Within RPBE, interstitial C at the coincidence heterointerface joining Al-terminated θ-phase CuAl<sub>2</sub>(001) to N-terminated WC-structured TaN(0001) (solute coverage 1 atom per 1.08 nm², 3:15 coincidence cell, 15° rotation, TaN strained 0.1% and -3.7%) (remark: not checked against measurements; an idealized interface, with no sites tried inside the TaN) is found to have a ground-state-site segregation energy from an interstitial site in bulk CuAl<sub>2</sub> (negative if energetically favourable) of -0.48 eV.